{"formula": "freestanding (101)-oriented ZrO2 thin film 8 cation layers thick, cut from the ferroelectric orthorhombic Pca2_1 phase", "case": "bulk P along [001], HF surface density of 1 per 37 Å² on each of the two faces", "xc": "r²SCAN+rVV10", "remark": "not checked against measurements; it may have no barrier to the lower form; only metastable", "film-center polar displacement along the bulk polar direction divided by the bulk polar displacement [%]": 48, "magnitude of the in-plane relative cation–anion displacement in the middle of the slab [Å]": 0.139, "polar cation shift u_⊥ w.r.t. anions (film center, toward the + face) [Å]": 0.060}